α-cristobalite SiO2(101) slab with a surface concentration of 4.9 F atoms per nm², etch step (*O)3SiF + F(g) → (*O)2SiF2 + *O• (F• breaking the Si-O back bond, from the Si side), surface unit cell of 1.63 nm² | r2SCAN+rVV10 (remark: this method missed its lab check on barriers; a barrierless path may exist; semilocal DFT tends to lower or remove radicals' barriers) | activation barrier relative to the adsorbed state 0.06 eV | relative energy of the transition state, with the separated reactants as zero -0.33 eV | E_b,rev 0.69 eV | largest cumulative energy rise between any state and a later one on the reaction pathway 0.06 eV
surface reaction AlBrCl* → AlBr* + Cl* on the Al-terminated γ-TiAl(110) surface | RPBE//rev-vdW-DF2 | activation energy from the adsorbed reactant 0.32 eV
an isolated pair of neutral Tc and Ba atoms, lowest electronic state found, head-on collision, by centre-of-mass energy | scalar-relativistic PBE0 (remark: not checked against measurements) | minimum internuclear distance at a collision energy of 1 eV 1.937 Å | minimum internuclear distance at a collision energy of 3 eV 1.841 Å | minimum internuclear distance at a collision energy of 10 eV 1.674 Å | minimum internuclear distance at a collision energy of 30 eV 1.476 Å | minimum internuclear distance at a collision energy of 100 eV 1.219 Å | minimum internuclear distance at a collision energy of 300 eV 0.974 Å
a free-standing (101) film of 5 cation layers cut from tetragonal (P42/nmc) Hf0.5Zr0.5O2, indexed on a 3.6 × 3.6 × 5.2 Å cell, Hf and Zr in alternate planes, with 3 HCl taken up on each face per 45 Å² cell | r2SCAN+rVV10 (remark: not checked against measurements; it may have no barrier to the lower form; only metastable) | specific surface energy (mean of both faces, relative to the crystal and free HCl at 0 K) -0.1 J m-2 | E − E_ref (ref.: bulk monoclinic P21/c with isolated HCl at 0 K) 73.9 meV per cation | mean HCl uptake energy per molecule, relative to the adsorbate-free film (negative if downhill) -1.484 eV | excess energy over the most stable geometry identified for the same slab 23 meV per cation